monoclinic Co-Ni-Cu compound Co4Ni8Cu [No. 12]; PBEsol+DMFT; theoretical VBM–CBM gap: 0.00 eV
trigonal ClNb3S17Te6W9 [No. 157]; rVV10; D(E) averaged from about 0.4 eV below to about 0.4 eV above EF: 0.252 states/eV per atom